- Ni₃Sn₂Sb₂ (Cm): DFT-LDA (remark: doubtful: it includes the strain energy of another functional's geometry) formation energy from the elements -0.26 eV/atom
- BaSrPt2As2 (P-6m2), 4 + 4 superlattice: DFT-LDA formation energy from the elements -1.00 eV/atom
- NiSn (P6₃/mmc): optB88-vdW (remark: doubtful: it includes the strain energy of another functional's geometry) formation energy from the elements -0.25 eV/atom [measured: NiSn (phase not stated): formation enthalpy = -62.7 kJ/mol (298 K)]
- TaP₂ (C2/m): DFT (PBE) formation energy from the elements -0.71 eV/atom
- In₃GaTeSeS₂ (P3m1), 3 + 3 superlattice: r2SCAN+D3(BJ) formation energy from the elements -0.62 eV/atom
- GeBi₂SeTe₃, ultrathin sheet: rev-vdW-DF2 formation energy from the elements -0.18 eV/atom
- Sc2AlBP4 (Pm): DFT (PBE) formation energy from the elements -0.58 eV/atom
- NaLiMgGeO₄ (Cm), 1 + 1 superlattice: SevenNet-0 (machine-learned potential) formation energy from the elements -2.05 eV/atom